Simulation summary

formula & space group & theory & remark & B/G ratio & speed of longitudinal sound waves [km s⁻¹] & speed of sound (transverse waves) [km s⁻¹] & Debye sound velocity v$_{D}$ [km s⁻¹] & Debye characteristic temperature [K] & minimal lattice thermal conductivity (k$_{min}$) [W/(m·K)] \\
\hline
Sr2Ir2Si2B & C2/m & r2SCAN & metallic, and in good metals electrons carry most of the heat & 1.64 & 4.13 & 2.39 & 2.66 & 289 & 0.66 \\